Calculated properties

crystal, space group, case, theory, remark, result
Y5C, #166, "point defect N_C, 1 out of 4", LDA, doubtful: it includes the strain energy of another functional's geometry, energy of substitution -3.56 eV
RhTeBr, P21/m, "sheet, 1 layer", rVV10, doubtful, reciprocal of the direction-averaged inverse hole effective mass 0.961 m_e